Simulation summary

According to r2SCAN+rVV10, a surface Zn atom (bonded to 4 O, and to F of the adsorbate; 1.1 Å below the adsorbate-free surface's top heavy atom) beside reacted ClF3 (split into ClF2 (on O and Zn) and F (on Zn)) on hydroxyl-terminated wurtzite ZnO(0001) with bridging OH at a surface density of 5.6 nm⁻² (adsorption density 0.92 nm⁻²) (remark: the slab has an unscreened polarization field; other products may be lower) has a shortest Zn–O bond of 1.98 angstrom, a maximum Zn–O bond length of 2.19 angstrom and an interatomic distance of the Zn-F bond (substrate to adsorbate) of 2.09 angstrom. According to r2SCAN+rVV10, a surface Zn atom (bonded to 4 O; 2.6 Å below the adsorbate-free surface's top heavy atom) beside the adsorbed product of the step O-H* + O-ZrCl3* → (O)2ZrCl2* + HCl (earlier: ZrCl4 binds at O-H and loses Cl as HCl) on am-InGaZnO₄ with a surface OH concentration of 6.9 per nm² (adsorption density 0.86 nm⁻²) (remark: one small patch, and a learned potential made the glass; the surface is metastable, as it has a lower form; the product may have lower forms) has a shortest Zn–O bond of 1.89 angstrom and a maximum Zn–O bond length of 2.03 angstrom.